Computed values

[DFT (PBE)] As2SbSn3 [Immm, No. 71] (remark: doubtful: the cell and its end members may not have kept one structure): alloy formation enthalpy from the Fm-3m parent compounds SnAs and SnSb = 17.02 meV per atom